{"compound": "Zr2InC MAX phase", "space_group": "P6_3/mmc", "method": "GGA-PBEsol", "average volume per atom [Å³ per atom]": 17.9}
{"compound": "ZnH(OH)", "space_group": "P3m1", "method": "r2SCAN+rVV10", "average volume per atom [Å³ per atom]": 9.9}
{"compound": "MnAuS2", "space_group": "P63/mmc", "method": "r²SCAN", "average volume per atom [Å³ per atom]": 20.1}
{"compound": "KBaBi(BO3)2", "space_group": "R-3m", "method": "r2SCAN+rVV10", "average volume per atom [Å³ per atom]": 14.3}
{"compound": "Lu2CuAl3", "space_group": "R-3m", "method": "r²SCAN", "average volume per atom [Å³ per atom]": 18.2}
{"compound": "ZnB2O4", "space_group": "I-42d", "method": "r²SCAN", "average volume per atom [Å³ per atom]": 9.1}
{"compound": "CsRbSc6Hf4N12", "space_group": "P2/m", "method": "r²SCAN", "average volume per atom [Å³ per atom]": 13.1}
{"compound": "La12Ir5OsO36", "space_group": "P-1", "method": "r²SCAN", "average volume per atom [Å³ per atom]": 14.7}
{"compound": "YSi3", "space_group": "I4/mmm", "method": "r²SCAN", "average volume per atom [Å³ per atom]": 17.7}
{"compound": "Ge34Sb5", "space_group": "P-1", "method": "r2SCAN+rVV10", "average volume per atom [Å³ per atom]": 24.1}
{"compound": "SrBi2O4", "space_group": "Pbam", "system": "spin polarisation off", "method": "r2SCAN+rVV10", "average volume per atom [Å³ per atom]": 20.1}
{"compound": "Zn3In2GaAs3Te3", "space_group": "Pmm2", "method": "r2SCAN+rVV10", "average volume per atom [Å³ per atom]": 27.1}